Simulation summary

Q: What does DFT (r2SCAN) give for ReP₂O₇ [R-3, #148]?
A: The current spin polarization along the optimal direction is 0.0 %, the maximum altermagnetic spin splitting is 0.00 eV and the average altermagnetic (AM) splitting of opposite-spin bands is 0.000 eV.

Q: What does DFT (r2SCAN) give for trippkeite CuAs₂O₄?
A: The current spin polarization along the optimal direction is 0.0 %, the maximum altermagnetic spin splitting is 0.00 eV, the average altermagnetic (AM) splitting of opposite-spin bands is 0.000 eV and the stabilization energy of the best altermagnetic state over the best non-altermagnetic state is -2.0 meV per magnetic atom.

Task: estimate the DFT (r2SCAN) result for KCuF4 [I4/mcm].
Answer: current spin polarization along the optimal direction 0.0 %, maximum altermagnetic spin splitting 0.00 eV and average altermagnetic (AM) splitting of opposite-spin bands 0.000 eV

Task: estimate the DFT (r2SCAN) result for Co₂CsF₆ [Fd-3m, #227].
Answer: current spin polarization along the optimal direction 0.0 %, maximum altermagnetic spin splitting 0.00 eV, average altermagnetic (AM) splitting of opposite-spin bands 0.000 eV and stabilization energy of the best altermagnetic state over the best non-altermagnetic state -236.4 meV per magnetic atom

Task: estimate the r2SCAN+U result for TiMnF₅ [C2/c, #15].
Answer: current spin polarization along the optimal direction 0.0 %, maximum altermagnetic spin splitting 0.00 eV, average altermagnetic (AM) splitting of opposite-spin bands 0.000 eV and stabilization energy of the best altermagnetic state over the best non-altermagnetic state -0.3 meV per magnetic atom

Q: What does r2SCAN+U give for gamma-Co₂SiO₄?
A: The current spin polarization along the optimal direction is 0.0 %, the maximum altermagnetic spin splitting is 0.00 eV and the average altermagnetic (AM) splitting of opposite-spin bands is 0.000 eV.

Q: What does r2SCAN+U give for beta-MnO₂ [P4₂/mnm, #136]?
A: The current spin polarization along the optimal direction is 0.0 %, the maximum altermagnetic spin splitting is 0.00 eV, the average altermagnetic (AM) splitting of opposite-spin bands is 0.000 eV and the stabilization energy of the best altermagnetic state over the best non-altermagnetic state is 0.0 meV per magnetic atom.

Q: What does DFT (r2SCAN) give for BaNiO2 [Cmcm]?
A: The current spin polarization along the optimal direction is 0.0 %, the maximum altermagnetic spin splitting is 0.00 eV and the average altermagnetic (AM) splitting of opposite-spin bands is 0.000 eV.

Q: What does DFT (r2SCAN) give for Ga₂FeSe₄ [P-42m, #111]?
A: The current spin polarization along the optimal direction is 0.0 %, the maximum altermagnetic spin splitting is 0.00 eV and the average altermagnetic (AM) splitting of opposite-spin bands is 0.000 eV.

Task: estimate the DFT (r2SCAN) result for OsSr₃O₆ [P2₁/c, #14].
Answer: current spin polarization along the optimal direction 0.0 %, maximum altermagnetic spin splitting 0.00 eV, average altermagnetic (AM) splitting of opposite-spin bands 0.000 eV and stabilization energy of the best altermagnetic state over the best non-altermagnetic state -27.5 meV per magnetic atom

Q: What does DFT (r2SCAN) give for Mn₂CuTlSe₃ [Cmme, #67]?
A: The current spin polarization along the optimal direction is 0.0 %, the maximum altermagnetic spin splitting is 0.00 eV, the average altermagnetic (AM) splitting of opposite-spin bands is 0.000 eV and the stabilization energy of the best altermagnetic state over the best non-altermagnetic state is -12.6 meV per magnetic atom.

Task: estimate the DFT (r2SCAN) result for KTlRuF6 [I-4m2].
Answer: current spin polarization along the optimal direction 0.0 %, maximum altermagnetic spin splitting 0.00 eV and average altermagnetic (AM) splitting of opposite-spin bands 0.000 eV

Task: estimate the r2SCAN+U result for Fe₃Li₂SbO₈ [Cc, #9].
Answer: current spin polarization along the optimal direction 0.0 %, maximum altermagnetic spin splitting 0.00 eV, average altermagnetic (AM) splitting of opposite-spin bands 0.000 eV and stabilization energy of the best altermagnetic state over the best non-altermagnetic state -0.4 meV per magnetic atom

Q: What does r2SCAN+U give for MnOF [Pmn2₁, #31]?
A: The current spin polarization along the optimal direction is 0.0 %, the maximum altermagnetic spin splitting is 0.00 eV, the average altermagnetic (AM) splitting of opposite-spin bands is 0.000 eV and the stabilization energy of the best altermagnetic state over the best non-altermagnetic state is -68.0 meV per magnetic atom.

Q: What does r2SCAN+U give for FeMnF₆ [P-3, #147]?
A: The current spin polarization along the optimal direction is 0.0 %, the maximum altermagnetic spin splitting is 0.00 eV and the average altermagnetic (AM) splitting of opposite-spin bands is 0.000 eV.

Q: What does r2SCAN+rVV10 give for Nb₂AuCs₂Cl₅ [I4/mmm, #139]?
A: The current spin polarization along the optimal direction is 0.0 %, the maximum altermagnetic spin splitting is 0.00 eV, the average altermagnetic (AM) splitting of opposite-spin bands is 0.000 eV and the stabilization energy of the best altermagnetic state over the best non-altermagnetic state is -27.0 meV per magnetic atom.